Q: What does HSE06+SOC give for monoclinic HfZr₂Ni₃PdAs₄ (space group Pm, #6)?
A: The intrinsic S at T = 300 K (DOS scattering model) is -3 μV K⁻¹, the intrinsic S at T = 600 K (DOS scattering model) is 3 μV K⁻¹ and the intrinsic S at T = 900 K (DOS scattering model) is 10 μV K⁻¹.

Q: What does DFT-r2SCAN give for tetragonal MgZnGeO₄ (space group P4₁22, #91) (remark: without LO-TO splitting)?
A: The maximum zone-center phonon frequency (no LO-TO splitting) is 764 1/cm.

Q: What does DFT-r2SCAN give for orthorhombic yttrium oxyorthogermanate (space group Pnma, #62)?
A: The formation energy from the elements is -3.2 eV atom⁻¹.

Task: estimate the DFT-r2SCAN result for montebrasite (LiAl(PO₄)(OH)).
Answer: specific isochoric heat capacity cv at T = 298 K 0.899 J/g·K

Q: What does DFT-r2SCAN give for rhombohedral AgSiP (space group R3m, #160)?
A: The computed band gap Eg is 1.1 eV.

Task: estimate the HSE06+SOC result for orthorhombic SrCaGe (space group Pnma, #62).
Answer: intrinsic charge-carrier density (ni, 600 K) 1.1e+16 cm⁻³ and intrinsic charge-carrier density (ni, 900 K) 4.2e+17 cm⁻³

Task: estimate the HSE06+SOC result for stannite AZTS.
Answer: intrinsic S at 900 K -504 μV K⁻¹

Task: estimate the DFT-r2SCAN result for monoclinic MgCdO₂ (space group Cm, #8).
Answer: electronic part of the relative permittivity (εel) 3.92, phonon contribution to the static permittivity 3.86, optical index n 1.98, birefringence 0.011, optical reflectivity at photon energies below Eg 0.108 and αel 6.53 Å³ per formula unit

Q: What does PBEsol+SOC give for hexagonal BaAu₅ (space group P6/mmm, #191)?
A: The energy below which phonons contribute half of the electrical resistivity at 77 K is 6.6 meV.

Task: estimate the DFT-r2SCAN result for Y2VIr3 (space group R-3m).
Answer: ρ (I ∥ a) at 300 K 21 μΩ·cm and c-axis resistivity at 300 K 12 μΩ·cm

Q: What does DFT-r2SCAN give for B2 TiRu (space group Pm3̄m, #221)?
A: The Ti phonon band center is 248 1/cm and the Ru phonon band center is 190 1/cm.

Task: estimate the DFT-r2SCAN result for bcc molybdenum.
Answer: mean αL (100 K) 2.9 ×10⁻⁶ K⁻¹, mean αL (200 K) 4.6 ×10⁻⁶ K⁻¹, mean αL (300 K) 5.1 ×10⁻⁶ K⁻¹, mean αL (400 K) 5.2 ×10⁻⁶ K⁻¹, mean αL (500 K) 5.3 ×10⁻⁶ K⁻¹ and mean αL (700 K) 5.4 ×10⁻⁶ K⁻¹
Experiment gives Mo (Im-3m) a linear thermal expansion coefficient of 4.8 10⁻⁶/K (293 to 373 K).